| compound | symmetry | system | experiment | method | remark | theoretical band gap [eV] |
|---|---|---|---|---|---|---|
| Ba2PbBi2 | Cmc21, #36 | - | - | PBEsol | doubtful: the gap is so narrow that the bands may be crossed or inverted | 0.12 |
| magnesium sulfide | P42/mnm, #136 | - | - | HSE06 | - | 4.51 |
| Cd2MnReO6 | Fm-3m, #225 | - | - | PBEsol | doubtful | 0.00 |
| LiNbO3-type ZnPbO3 | R3c | - | - | r²SCAN+rVV10 | - | 0.21 |
| NaSrRhF6 | P312 | +2.4% biaxial strain in the (0001) plane | - | r2SCAN | - | 2.65 |
| Na3InCl6 | R3 | at 3 GPa | - | HSE06 | - | 5.36 |
| D022 vanadium trialuminide | - | - | - | MVS | - | 0.00 |
| Co2Pd3Ni | C2/m, #12 | - | - | r²SCAN-L | - | 0.00 |
| MgAl2Se2S2 | C2 | - | - | mTASK | - | 4.54 |
| ScGaNb2O8 | P-1 | +3% biaxial strain in the (010) plane | - | PBEsol | - | 2.92 |
| Mn4NiGa5 | P4/mmm, #123 | - | - | LAK | - | 0.00 |
| Mg4Sn3GeAs8 | P1, #1 | +2% [001] uniaxial strain | - | mBEEF | - | 1.06 |
| KNa2YCl6 | R3, #146 | - | - | PBEsol | - | 5.35 |
| Sr2Pd3AgBi4 | P-4m2, #115 | - | - | LDA (VWN) | - | 0.00 |
| cyclohexasulfur (sulfur) | - | -0.75% (11-20) biaxial strain | unstrained S (native sulfur, Fddd): band gap 2.6 eV (approximate) | DD-r²SCANH | - | 4.04 |
| LaCu | P63/mmc, #194 | - | - | HSE06 | - | 0.00 |